Computed values

At the HSE level, SrCaAl4Pt2Pb2 (Amm2) shows a calculated electronic band gap of 0.00 eV.

According to HSE, Na2TaBiO6 (R3) (at 2 GPa) has a calculated electronic band gap of 2.88 eV.

According to HSE, Zn$_{2}$As$_{3}$Br (C2/c, no. 15) has a calculated electronic band gap of 2.00 eV.

At the HSE level, intermetallic Sc$_{3}$Cu$_{2}$Zn (P4/mmm, no. 123) (ε_[110] = +1%, uniaxial) shows a calculated electronic band gap of 0.00 eV.

According to GGA-PBEsol, gallium aluminum phosphide (Ga$_{5}$AlP$_{6}$) (P3m1, no. 156) has a calculated electronic band gap of 1.43 eV.

According to HSE, magnesium telluride (MgTe) (R3m, no. 160) (+1% (0001) biaxial strain) has a calculated electronic band gap of 3.14 eV. In experiments on unstrained MgTe (phase not stated), the band gap is 3.5 eV (approximate).

According to r²SCAN, Cu2HgSiSe4 (I-42m) (-4.5% biaxial strain in the (001) plane, other dimensions held) has a calculated electronic band gap of 0.66 eV.

At the GW (G0W0@r2SCAN) level, MgSiO$_{3}$ (R32, no. 155) (under 4 GPa) shows a calculated electronic band gap of 8.57 eV. Experiment gives MgSiO3 (enstatite, Pbca) at ambient pressure a band gap of 8.8 eV (300 K, normal-incidence specular reflectance).

According to WC, intermetallic MgTi$_{5}$ (P$\bar{6}$m2, no. 187) has a calculated electronic band gap of 0.00 eV.

At the HSE03 level, VTiCN (R$\bar{3}$m, no. 166) shows a calculated electronic band gap of 0.00 eV.

At the HSE level, Cs$_{2}$RbAsF$_{6}$ (Fm$\bar{3}$m, no. 225) (+1.6% strain along [110], no Poisson relaxation) shows a calculated electronic band gap of 5.72 eV.

At the HSE level, SnGe$_{7}$C$_{2}$ (I$\bar{4}$m2, no. 119) shows a calculated electronic band gap of 0.00 eV.

According to DD-r2SCANH, RbNaPH (P3m1, no. 156) has a calculated electronic band gap of 2.49 eV.

According to r²SCAN, barium strontium fluoride (BaSrF$_{4}$) (P4/mmm, no. 123) ((1,1) superlattice) (remark: doubtful: two programs disagree under PBEsol) has a calculated electronic band gap of 7.14 eV.

At the CAM-B3LYP level, NaBaSF (P4/nmm, no. 129) shows a calculated electronic band gap of 7.31 eV.

According to HSE, YCuSnSe$_{2}$S (Cc, no. 9) (+2.4% (100) biaxial strain) has a calculated electronic band gap of 1.96 eV.